Simulation summary

The lutetium-tin pair (Lu<sub>Hf</sub>–Sn<sub>Hf</sub>) in monoclinic hafnium(IV) oxide (charge +1, spin 1, about C1 symmetry, nucleus: Sn with 6 O at 2.00 to 2.14 Å, part of the defect, 4.49 Å from the atom with the most spin) was studied in r2SCAN on HSE06 geometries, where its N↑ − N↓ in the atom's Voronoi cell equals -0.006 electrons.

Within r2SCAN on HSE06 geometries, Ga on Si's site next to interstitial F in 4H-SiC [P63mc] (4H polytype, charge -1, spin 1/2, on the hexagonal site of Si, about C1 symmetry, nucleus: F with 2 Si at 1.79 to 1.97 Å and 1 Ga at 1.95 Å, part of the defect, 2.25 Å from the atom with the most spin) (remark: this charge is never the stable one) is found to have a N↑ − N↓ in the atom's Voronoi cell of 0.057 electrons.